Simulation summary

CuMn$_5$S$_8$ (space group I-4m2), Cd at the Mn position (4-fold site), 1 out of 10 | r²SCAN-L | density of electronic states g(E) within roughly 0.4 eV on either side of the Fermi level 0.540 states/eV per atom | spin polarization around the Fermi energy -65.34 % | total magnetic moment per cell 13.05 μB | max. atomic spin moment m$_s$ 3.746 μB
ZrGaSe (space group P4/nmm), neutral Se on the Ga site, 24 atoms per supercell | DFT (PBEsol) | density of electronic states g(E) within roughly 0.4 eV on either side of the Fermi level 0.326 states/eV per atom
Zr$_3$Ag (space group Pm-3n) | vdW-DF2 | density of electronic states g(E) within roughly 0.4 eV on either side of the Fermi level 1.290 states/eV per atom
TiNb$_2$Ge$_6$ (space group C222), Sb at the Ge position (next to 5 Ge, 2 Nb and 3 Ti), 1 out of 24 | DFT (PBEsol) | density of electronic states g(E) within roughly 0.4 eV on either side of the Fermi level 0.351 states/eV per atom
Ta4IrCo (space group P4/mcc) | HISS | density of electronic states g(E) within roughly 0.4 eV on either side of the Fermi level 0.626 states/eV per atom
A-site-ordered perovskite CaCu$_3$Mn$_4$O$_{12}$ | DFT (PBEsol) | density of electronic states g(E) within roughly 0.4 eV on either side of the Fermi level 0.191 states/eV per atom | spin polarization around the Fermi energy -2.20 % | max. atomic spin moment m$_s$ 2.279 μB
MnAl (space group P4/mmm) | DFT (LDA) | density of electronic states g(E) within roughly 0.4 eV on either side of the Fermi level 0.683 states/eV per atom | spin polarization around the Fermi energy -32.06 % | max. atomic spin moment m$_s$ 2.137 μB [experiment: MnAl (τ, P4/mmm): ordered moment = 1.94 μB (for Mn)]
Y$_2$Zn$_4$GaAl$_3$ (space group P-4m2), neutral vacancy on the Y sublattice, 30 atoms per supercell | DFT (r2SCAN) | density of electronic states g(E) within roughly 0.4 eV on either side of the Fermi level 0.298 states/eV per atom
Zr$_4$In$_2$N (space group I4$_1$/amd), Hf at the Zr position (14-fold site), 1 out of 16 | DFT (r2SCAN) | density of electronic states g(E) within roughly 0.4 eV on either side of the Fermi level 0.569 states/eV per atom
ScRhCuAl (space group F-43m), Ni at the Rh position, 1 out of 8 | AM05 | density of electronic states g(E) within roughly 0.4 eV on either side of the Fermi level 0.553 states/eV per atom
alpha-Sn (space group Fd-3m) | SCAN | density of electronic states g(E) within roughly 0.4 eV on either side of the Fermi level 0.091 states/eV per atom
Cr$_3$Mn$_3$Te$_8$ (space group R-3m), Fe at the Mn position (6-fold site), 1 out of 6 | DFT (PBEsol) | density of electronic states g(E) within roughly 0.4 eV on either side of the Fermi level 0.619 states/eV per atom | spin polarization around the Fermi energy -19.89 % | total magnetic moment per cell 40.85 μB | max. atomic spin moment m$_s$ 4.042 μB
RuI3 (space group P63/mcm) | GAM (remark: doubtful: the cell's symmetry or starting geometry may have kept it from a lower structure) | density of electronic states g(E) within roughly 0.4 eV on either side of the Fermi level 0.973 states/eV per atom
Sc$_8$MgZn$_3$Ga$_4$ (space group Pm-3m) | DFT (r2SCAN) | density of electronic states g(E) within roughly 0.4 eV on either side of the Fermi level 0.601 states/eV per atom | E$_{mix}$ (ref. Sc$_2$ZnGa and Sc$_2$MgGa, both Fm-3m) -0.389 meV/atom
MoNi$_7$ (space group Amm2) | LDA (VWN) | density of electronic states g(E) within roughly 0.4 eV on either side of the Fermi level 1.424 states/eV per atom
Ta$_3$B$_2$ (space group P4/mbm), Cu at the Ta position (12-fold site), doped with 16.7% copper | DFT (r2SCAN) | density of electronic states g(E) within roughly 0.4 eV on either side of the Fermi level 0.231 states/eV per atom